Computed values

Compound; Case; Functional; Remark; Result
the aqueous cleavage of the Si-O bond of Si(OH)2F-OH by H3PO4; 3 further explicit waters, etchant at 1 mol/L, associative path; r²SCAN-D4/SMD//B3LYP-D4; this method missed its lab check; Gibbs energy of the first intermediate relative to the separated reactants (adduct, 25 °C) 13.7 kJ/mol
aqueous-phase Si–N bond breaking by HF in silicon nitride modeled by the SiF3-N(SiH3)2 cluster; 6 further explicit waters, etchant at 1 mol/L, associative path; r²SCAN-D4/SMD//B3LYP-D4; this method missed its lab check; "Gibbs energy of the first intermediate relative to the separated reactants (adduct, 25 °C) -16.9 kJ/mol; Gibbs energy of the second transition state relative to the separated reactants (Si-O forms, 25 °C) 15.5 kJ/mol; Gibbs energy of the second intermediate relative to the separated reactants (adduct, 25 °C) 8.1 kJ/mol; Gibbs energy of the third transition state relative to the separated reactants (2 H transfers, 25 °C) 2.9 kJ/mol; Gibbs energy of the third intermediate relative to the separated reactants (adduct, 25 °C) -31.6 kJ/mol; Gibbs energy of the fourth transition state relative to the separated reactants (H transfer, 25 °C) -28.6 kJ/mol"
aqueous-phase Si–N bond breaking by H3PO4 in silicon nitride modeled by the Si(NHSiH3)2(NH2)-NH2 cluster; 3 further explicit waters, etchant at 1 mol/L, associative path; r²SCAN-D4/SMD//B3LYP-D4; this method missed its lab check; "Gibbs energy of the first intermediate relative to the separated reactants (adduct, 25 °C) -40.4 kJ/mol; Gibbs energy of the second transition state relative to the separated reactants (2 H transfers, 25 °C) -43.3 kJ/mol; Gibbs energy of the second intermediate relative to the separated reactants (adduct, 25 °C) -55.3 kJ/mol; Gibbs energy of the third transition state relative to the separated reactants (Si-N breaks, 25 °C) -37.9 kJ/mol"
H2SO4-assisted Si(NH2)3-N(SiH3)2 + H2O reaction (aqueous Si–N cleavage, silicon nitride cluster model); 3 further explicit waters, etchant at 1 mol/L, its parts already together, associative path; ωB97M-V/C-PCM//B3LYP-D4; this method missed its lab check; "Gibbs energy of the first intermediate relative to the separated reactants (adduct, 25 °C) -36.9 kJ/mol; Gibbs energy of the third intermediate relative to the separated reactants (adduct, 25 °C) -45.3 kJ/mol"
the aqueous cleavage of the Si-Si bond of SiF3-SiH2PH2 (a cluster model of phosphorus-doped silicon) by F⁻; 3 further explicit waters, etchant at 1 mol/L, associative path; ωB97M-V/C-PCM//B3LYP-D4; this method missed its lab check; "Gibbs energy of the first intermediate relative to the separated reactants (adduct, 25 °C) -26.8 kJ/mol; Gibbs energy of the second transition state relative to the separated reactants (Si-O forms, 25 °C) -13.6 kJ/mol; Gibbs energy of the second intermediate relative to the separated reactants (adduct, 25 °C) -14.3 kJ/mol; Gibbs energy of the third transition state relative to the separated reactants (Si-Si breaks and 2 H transfers, 25 °C) 40.5 kJ/mol; Gibbs energy of the product complex relative to the separated reactants (25 °C) -139.0 kJ/mol"
aqueous-phase Si–N bond breaking by H3PO4 in silicon nitride modeled by the Si(NHSiH3)2(OH)-NHSiH3 cluster; 3 further explicit waters, etchant at 1 mol/L, associative path; ωB97M-V/C-PCM//B3LYP-D4; this method missed its lab check; "Gibbs energy of the first intermediate relative to the separated reactants (adduct, 25 °C) 10.5 kJ/mol; Gibbs energy of the second intermediate relative to the separated reactants (adduct, 25 °C) 7.1 kJ/mol; Gibbs energy of the second transition state relative to the separated reactants (Si-N breaks, 25 °C) 11.4 kJ/mol"
Si–Si bond-breaking reaction between OH⁻ and SiF3-Si(SiH3)(GeH3)2, a cluster model for SiGe, in water; 3 further explicit waters, etchant at 1 mol/L, associative path; r²SCAN-D4/SMD//B3LYP-D4; this method missed its lab check; "Gibbs energy of the first intermediate relative to the separated reactants (adduct, 25 °C) -68.6 kJ/mol; Gibbs energy of the second transition state relative to the separated reactants (Si-Si breaks, 25 °C) -28.0 kJ/mol; Gibbs energy of the second intermediate relative to the separated reactants (with the bond broken and a new group on the center, 25 °C) -42.8 kJ/mol; Gibbs energy of the third intermediate relative to the separated reactants (with the bond broken and a new group on the center, 25 °C) -36.4 kJ/mol; Gibbs energy of the fourth transition state relative to the separated reactants (H transfer, 25 °C) -39.4 kJ/mol; Gibbs energy of the product complex relative to the separated reactants (25 °C) -153.2 kJ/mol"
aqueous-phase B–O bond scission by H2O, assisted by H3PO4, in the BF2–OSi(OH)3 cluster model of borosilicate glass; 3 further explicit waters, etchant at 1 mol/L, associative path; ωB97M-V/SMD//B3LYP-D4; this method missed its lab check; Gibbs energy of the first intermediate relative to the separated reactants (adduct, 25 °C) -30.3 kJ/mol